Calculated properties

amorphous HfO2 with 6.7 OH per nm², reaction MoCl5 → MoCl4* + Cl* at a full inhibitor layer of (dimethylamino)trimethylsilane (bound by SiMe3(NMe2) + H* → SiC3H9* + C2H7N; 2.5 per nm²), less one molecule per cell,, 1.19 nm² cell, gas at 10 Pa
functional: transition-state theory on optB88-vdW//r2SCAN+rVV10
remark: not checked against measurements; one patch of a glass that a learned potential made; with estimated vibrations
log10 of the rate constant of the reaction from the adsorbed state in s⁻¹ (400 °C): 0.9

a-SiO2 with a surface OH coverage of 4.1 per nm², reaction O-H* + AlMe2(OiPr) → O-AlMe(OiPr)* + CH4 (AlMe2(OiPr) = isopropoxodimethylaluminium) at a full inhibitor layer of bis(dimethylamino)dimethylsilane (bound by SiMe2(NMe2)2 + H* → SiC4H12N* + C2H7N; 2.1 per nm²), 1.45 nm² slab cell, gas phase at 10 Pa
functional: transition-state theory on rev-vdW-DF2//r2SCAN+rVV10
remark: not checked against measurements; one patch of a glass that a learned potential made; the slab has a lower form; with estimated vibrations
log10 of the rate constant of the reaction from the adsorbed state in s⁻¹ (250 °C): 1.0

non-crystalline Si3N4 with 4.3 surface NH2 and 4.3 surface NH per square nanometer, reaction Ru(chd)(CO)3 → RuC9H8O3(NH2)* (in which the surface's Si-N bond parts, with what it took from the surface in brackets; Ru(chd)(CO)3 = tricarbonyl(1,3-cyclohexadiene)ruthenium) at a full inhibitor layer of acetylacetone (enol) (bound by Hacac + NH2* → C5H7O2* + NH3; 3.4 per nm²), 1.16 nm² slab cell, gas phase at 10 Pa
functional: transition-state theory on HSE06-D3(BJ)//r2SCAN+rVV10
remark: not checked against measurements; from a constrained structure, not a true saddle; its edge-sharing tetrahedra may be unusually reactive; one patch of a glass that a learned potential made; the slab has a lower form; with estimated vibrations
log10 of the rate constant of the reaction from the adsorbed state in s⁻¹ (250 °C): -33.6

a-Al2O3 with a surface OH coverage of 7.2 per nm², reaction Si(nBu)(OH)3 → C4H11O3Si* + H* (by O-H scission; Si(nBu)(OH)3 = butyltrihydroxysilane), 1.11 nm² slab cell, gas phase at 10 Pa
functional: transition-state theory on optB88-vdW//r2SCAN+rVV10
remark: r2SCAN+rVV10 missed its lab check on sticking probabilities; crowded by its periodic images; one patch of a glass that a learned potential made; the slab has a lower form
log10 of the rate constant of the reaction from the adsorbed state in s⁻¹ (250 °C): 8.7

clean Ru(0001), reaction CCTBA → Co2(CO)6* + C6H10* (CCTBA = dicobalt hexacarbonyl tert-butylacetylene), 1.01 nm² slab cell, gas phase at 10 Pa
functional: transition-state theory on rev-vdW-DF2//r2SCAN+rVV10
remark: this method missed its lab check on sticking probabilities; a higher saddle may lie on the way; crowded by its periodic images; the adsorbed molecule has a nearly broken bond; the saddle covers only part of the step; the saddle may be that of another motion; with estimated vibrations
log10 of the rate constant of the reaction from the adsorbed state in s⁻¹ (250 °C): 7.2